DFT results

Calculations on the Mg–S complex (Mg_C–S_C) in cubic diamond (C) (charge -1, spin 1/2, about Cs symmetry, nucleus: C with 3 C at 1.50 to 1.52 Å and 1 S at 1.84 Å, 1.84 Å from the atom with the most spin) with HSE06 hybrid DFT (remark: this charge is never the stable one; probably depends on the cell's size) yield a ¹³C Fermi contact term a of 191 MHz, an axial component b of the carbon-13 hyperfine tensor (A∥ = a + 2b) of 17.8 MHz, a spin density integrated over the atom's Voronoi cell of 0.167 electrons, a s-orbital spin population in the atom's PAW sphere of 0.027 electrons and a p contribution to the site's PAW-sphere spin magnetisation of 0.099 electrons.

With r²SCAN on HSE06 geometries, we obtain for Se on C's site in 4H-SiC [P63mc] (4H polytype, charge +1, spin 1/2, on the hexagonal site of C, about Cs symmetry, nucleus: C with 4 Si at 1.87 to 1.89 Å, 3.17 Å from the atom with the most spin) (remark: rough, as it's sensitive to the k-mesh; in a test radical the isotropic part was over 25% off the all-electron value) a ¹³C Fermi contact term a of 22.0 MHz and an axial component b of the carbon-13 hyperfine tensor (A∥ = a + 2b) of 1.60 MHz.